First-principles data

formula	space group	functional	remark	formation energy [eV/atom]	measured
orthorhombic Mn2PrSiGe	Cmcm, no. 63	MACE-MPA-0 (machine-learned potential)	-	-0.5	-
cubic AuMoZr2	Fm-3m, no. 225	r2SCAN+SOC	-	-0.3	-
tetragonal AlCuCl4	I-4, no. 82	PET-OMAD-S (machine-learned potential)	-	-1.2	-
tetragonal PbCo2LaSi	I4mm, no. 107	PET-OMat-S (machine-learned potential)	-	-0.4	-
orthorhombic Al3RhRu3Ti	Amm2, no. 38	HSE06	doubtful: it includes the strain energy of another functional's geometry	-1.1	-
Ag4Au4SeS3	Cm	HSE06	-	-0.1	-
orthorhombic ordered TaAs0.5P0.5	Pmc21, no. 26	mBEEF	-	-0.6	-
rhombohedral YLaSeS	R3m, no. 160	PBEsol	-	-2.1	-
trigonal SnZrS3Te	P3m1, no. 156	r2SCAN	doubtful: it includes the strain energy of another functional's geometry	-0.9	-
orthorhombic ZnAlV6	Amm2, no. 38	r2SCAN+rVV10	doubtful: it includes the strain energy of another functional's geometry	-0.1	-
orthorhombic Ca6SiGeO2	Imm2, no. 44	r2SCAN	-	-1.7	-
hexagonal RuW2N	P-6m2, no. 187	PET-OMat-S (machine-learned potential)	-	-0.1	-
CaF2-type CrO2	-	SCAN+rVV10	-	-2.0	CrO2 (P42/mnm): formation enthalpy = -582.8 kJ/mol, or -2.013 eV/atom (298 K)
tetragonal Si5Sn	I-4m2, no. 119	WC	doubtful: it includes the strain energy of another functional's geometry	0.1	-
monoclinic Pd2Sr2SbAs	C2/m, no. 12	HSE06	-	-1.1	-
cubic PdMn3	Pm-3m, no. 221	RPA@PBEsol	doubtful: it includes the strain energy of another functional's geometry	0.1	-
YScRhNi	F-43m	RPA@r2SCAN	-	-0.6	-
hexagonal Al2CN2O2	P63/mmc, no. 194	r2SCAN	-	-1.7	-
tetragonal GaSnCu2P4	I-4, no. 82	r2SCAN	-	-0.1	-
rhombohedral Zr3C2	R3m, no. 160	PBEsol	-	-0.8	-
tetragonal Ca6La3SrBa2	I4mm, no. 107	r2SCAN+rVV10+SOC	-	0.1	-
orthorhombic ZnPtRuY2	Imm2, no. 44	r2SCAN	-	-0.8	-
hexagonal AlInCa	P-62m, no. 189	HSE06	doubtful: it includes the strain energy of another functional's geometry	-0.3	-
MgWRu2	P4/mmm	optB88-vdW	doubtful: it includes the strain energy of another functional's geometry	-0.1	-